Calculated properties

barium strontium bismuth bromide (BaSr2BiBr3) (P4/mmm); HSE06; total magnetic moment per atom: 0.00 μB per atom
GdAg12Cd5AlSn5Te12Se12 (C2); r2SCAN+rVV10 (remark: the magnetic order is undecided); highest magnetic moment on any atom: 6.98 Bohr magnetons; volume magnetization μ0M: 0.06 T; energy change from FM to the most stable non-FM ordering: 0.0 meV per magnetic atom